First-principles data

When MgZnO2 in Pmn21 (-1.5% uniaxial strain along [001]) is calculated with MACE-MPA-0 (machine-learned potential), the strain-induced change in total energy is 1.042 meV/atom and the uniaxial stress (tension positive) is -1.754 GPa.
We ran PET-OMAD-S (machine-learned potential) on a sheet of ZrSnSe4 (+1.6% biaxial strain in its plane) and found that its strain-induced change in total energy is 4.374 meV/atom and its mean in-plane stress (σxx + σyy)/2 (negative in compression) is 1.019 N/m.
We ran WC on a sheet of WS2 (+4.5% uniaxial strain along a shortest lattice vector, other dimensions held) and found that its strain-induced change in total energy is 24.27 meV/atom and its σ2D (uniaxial, tensile positive) is 5.787 N/m.
We ran rigid-ion Morse (force field) on ferroelectric orthorhombic ZrO2 (+1% biaxial strain in the (001) plane, other dimensions held) and found that its strain-induced change in total energy is 4.958 meV/atom and its half-trace of the in-plane stress tensor (compression negative) is 6.784 GPa.
When 27R-SiC (+4.5% uniaxial strain along [0001]) is calculated with MEAM (force field), the strain-induced change in total energy is 30.75 meV/atom and the uniaxial stress (tension positive) is 19.76 GPa.
We ran PBE on orthorhombic tridymite (SiO2) in C2221 (+2% uniaxial strain along [010], other dimensions held) and found that its strain-induced change in total energy is 1.199 meV/atom and its uniaxial stress (tension positive) is 1.554 GPa.
We ran MACE-MPA-0 (machine-learned potential) on SrInGe in Pnma (+2% uniaxial strain along [100]) and found that its strain-induced change in total energy is 1.657 meV/atom and its uniaxial stress (tension positive) is 0.941 GPa.
When CdZn3Se3Te in Cm (-2.4% uniaxial strain along [010]) is calculated with Stillinger-Weber (force field), the strain-induced change in total energy is 4.251 meV/atom and the uniaxial stress (tension positive) is -2.210 GPa.
When TaZrSi2 in R-3m (+2% biaxial strain in the (0001) plane, other dimensions held) is calculated with WC (remark: doubtful: it includes the strain energy of another functional's geometry), the strain-induced change in total energy is 10.59 meV/atom.
When Ca2TiGeN4 in I-4 (-3% uniaxial strain along [100], other dimensions held) is calculated with PBEsol, the strain-induced change in total energy is 10.54 meV/atom and the uniaxial stress (tension positive) is -8.234 GPa.
When ordered GaSe0.25S0.75 in P3m1 (-2.4% biaxial strain in the (0001) plane, other dimensions held) is calculated with PBE+D3(BJ), the strain-induced change in total energy is 11.94 meV/atom and the half-trace of the in-plane stress tensor (compression negative) is -3.558 GPa.
When ordered Sc0.5Al0.5N in P-3m1 (+1.5% biaxial strain in the (0001) plane, other dimensions held) is calculated with PBEsol, the strain-induced change in total energy is 7.639 meV/atom and the half-trace of the in-plane stress tensor (compression negative) is 8.367 GPa.